formula & symmetry & system & theory & work function [eV] \\
\hline
Si$_{9}$C (11$\bar{2}$0) surface & R3m & slab thickness = 5.5 Å & DFT-r2SCAN & 5.13 \\